{"formula": "NiAsSe", "sg": "P2₁3", "xc": "PBE", "total magnetic moment per atom [Bohr magnetons per atom]": 0.00}
{"formula": "CrCuCl₄", "sg": "P4/mbm", "xc": "r2SCAN+U", "formation energy [eV per atom]": -0.85}
{"formula": "AlPd₈", "sg": "I4/mmm", "xc": "PBE", "formation energy [eV per atom]": -0.30}
{"formula": "La2TeI2", "sg": "P-3m1", "xc": "PBE", "calculated bandgap energy [eV]": 0.00}